Calculated properties

SrCr(AsO4)2 (space group C2/m); r²SCAN+U shifted to the HSE06 gap; calculated onset above band gap: 0.10 eV; onset of direct absorption at 10 per μm: 2.92 eV; direct absorption at 589 nm: 0.00 per μm; efficiency of an ideal solar cell 0.5 μm thick by direct absorption: 11.2 %
rhombohedral K4Y3UTe8 (space group R-3m); r²SCAN+rVV10 shifted to the HSE06 gap; calculated onset above band gap: 0.02 eV; onset of direct absorption at 10 per μm: 3.52 eV; direct absorption at 589 nm: 2.3 per μm; efficiency of an ideal solar cell 0.5 μm thick by direct absorption: 28.6 %
rhombohedral Ba2NBr (space group R3m); r²SCAN+rVV10 shifted to the HSE06 gap; calculated onset above band gap: 0.18 eV; onset of direct absorption at 10 per μm: 3.04 eV; direct absorption at 589 nm: 0.00 per μm; efficiency of an ideal solar cell 0.5 μm thick by direct absorption: 13.6 %
monoclinic ordered Cs1.5Na0.5AuP (space group Pm); r²SCAN+rVV10 shifted to the HSE06 gap; calculated onset above band gap: 0.12 eV; onset of direct absorption at 10 per μm: 1.99 eV; direct absorption at 589 nm: 13 per μm; efficiency of an ideal solar cell 0.5 μm thick by direct absorption: 29.4 %
trigonal Y2GeCl2 (space group P-3m1); r²SCAN+rVV10 shifted to the HSE06 gap; calculated onset above band gap: 0.54 eV; onset of direct absorption at 10 per μm: 1.06 eV; direct absorption at 589 nm: 38 per μm; efficiency of an ideal solar cell 0.5 μm thick by direct absorption: 8.4 %
K3PrTb2Te6 (space group C2/m); r²SCAN+rVV10 shifted to the HSE06 gap (remark: 4f levels left out); calculated onset above band gap: 0.86 eV; onset of direct absorption at 10 per μm: 2.86 eV; direct absorption at 589 nm: 0.00 per μm; efficiency of an ideal solar cell 0.5 μm thick by direct absorption: 5.3 %
monoclinic RbCuWS4 (space group P2_1/m); r²SCAN+rVV10 shifted to the HSE06 gap; calculated onset above band gap: 0.43 eV; onset of direct absorption at 10 per μm: 2.84 eV; direct absorption at 589 nm: 0.00 per μm; efficiency of an ideal solar cell 0.5 μm thick by direct absorption: 9.1 %
CsBi2CuS4 (space group Cmc21); r²SCAN+rVV10 shifted to the HSE06 gap; calculated onset above band gap: 0.06 eV; onset of direct absorption at 10 per μm: 2.25 eV; direct absorption at 589 nm: 6.1 per μm; efficiency of an ideal solar cell 0.5 μm thick by direct absorption: 29.0 %
monoclinic AgHg(CO3)2 (space group C2/c); r²SCAN shifted to the HSE06 gap; calculated onset above band gap: 0.03 eV; onset of direct absorption at 10 per μm: 1.46 eV; direct absorption at 589 nm: 31 per μm; efficiency of an ideal solar cell 0.5 μm thick by direct absorption: 32.6 %
Sr2AlGeP (space group P21/m); r²SCAN+rVV10 shifted to the HSE06 gap; calculated onset above band gap: 0.58 eV; onset of direct absorption at 10 per μm: 1.39 eV; direct absorption at 589 nm: 27 per μm; efficiency of an ideal solar cell 0.5 μm thick by direct absorption: 13.6 %
ZnMoN2 (space group P63mc); r²SCAN shifted to the HSE06 gap; calculated onset above band gap: 1.50 eV; onset of direct absorption at 10 per μm: 2.50 eV; direct absorption at 589 nm: 2.2 per μm; efficiency of an ideal solar cell 0.5 μm thick by direct absorption: 2.9 %
monoclinic C16H12CdO5 (space group P2/c); r²SCAN+rVV10 shifted to the HSE06 gap; calculated onset above band gap: 0.15 eV; onset of direct absorption at 10 per μm: 2.70 eV; direct absorption at 589 nm: 0.00 per μm; efficiency of an ideal solar cell 0.5 μm thick by direct absorption: 8.5 %
monoclinic Y2CuFeO6 (space group P2_1/c); r²SCAN+U shifted to the HSE06 gap; calculated onset above band gap: 0.20 eV; onset of direct absorption at 10 per μm: 1.96 eV; direct absorption at 589 nm: 47 per μm; efficiency of an ideal solar cell 0.5 μm thick by direct absorption: 22.2 %
GePS (space group Pnna); r²SCAN+rVV10 shifted to the HSE06 gap; calculated onset above band gap: 0.20 eV; onset of direct absorption at 10 per μm: 3.23 eV; direct absorption at 589 nm: 0.00 per μm; efficiency of an ideal solar cell 0.5 μm thick by direct absorption: 8.1 %
orthorhombic AgCuZrSe3 (space group Cmcm); r²SCAN shifted to the HSE06 gap; calculated onset above band gap: 0.11 eV; onset of direct absorption at 10 per μm: 1.96 eV; direct absorption at 589 nm: 18 per μm; efficiency of an ideal solar cell 0.5 μm thick by direct absorption: 26.2 %
triclinic Ag14Mg2Te9 (space group P-1); r²SCAN+rVV10 shifted to the HSE06 gap; calculated onset above band gap: 0.04 eV; onset of direct absorption at 10 per μm: 1.92 eV; direct absorption at 589 nm: 15 per μm; efficiency of an ideal solar cell 0.5 μm thick by direct absorption: 20.3 %